Calculated properties

crystal  symmetry  system  theory  remark  result
HfSnV  I4/mmm, no. 139  -  rev-vdW-DF2  -  enthalpy of formation -0.1 eV/atom
Al2N5Sc3  C2/m, no. 12  -  GGA-PBEsol  doubtful  CBM effective mass 0.32 m_0
Co3Mn4Ni  Im-3m, no. 229  -  HSE  -  net spin moment 2.5 μB per atom
GeSY  P4/nmm, no. 129  -  HSE  -  V/N 21 Å3/atom
NbPd2V  P4/mmm, no. 123  lattice parameters set to TaNbPd2 values  HSE  -  min. optical phonon freq. at Γ (imag. as negative) 81.28 cm-1
Ba6Ca2SrZn3  Cmm2, no. 35  -  r²SCAN  -  density of states N(E) averaged over approximately E_F ± 0.4 eV 1.121 states/eV per atom
Al3As6Ga4P  R3m, no. 160  -  HSE  -  min. optical phonon freq. at Γ (imag. as negative) 38.96 cm-1
Al5As4N  R3m, no. 160  -  PET-OMAD-S (machine-learned potential)  -  V/N 20 Å3/atom
AlO6ScY2  C2/m, no. 12  -  OFR2  -  calculated electronic band gap 4.4 eV
Cu2Ge4NbV  P4mm, no. 99  -  PET-OMAD-S (machine-learned potential)  -  bulk modulus 141 GPa
strontium zinc oxysulfide  P6_3mc, no. 186  -  DSH  -  calculated electronic band gap 4.6 eV
TlSeS  P21/c  -  DFT-LDA  doubtful  CBM effective mass 0.86 m_0
Ag2BeSe4Ti  I-4, no. 82  -  HLE16  -  calculated E_g^dir 1.406 eV
Cu2Pb3Se2Te3  R3m, no. 160  -  SevenNet-l3i5 (machine-learned potential)  -  enthalpy of formation -0.2 eV/atom
ZrPdSn  P63mc  -  GGA-PBEsol  -  density of states N(E) averaged over approximately E_F ± 0.2 eV 0.286 states/eV per atom; energy difference ΔE with respect to the F-43m phase 46.55 meV atom⁻¹
Cd2MgZn3O6  P1  -  MACE-MPA-0 (machine-learned potential)  -  min. optical phonon freq. at Γ (imag. as negative) 64.38 cm-1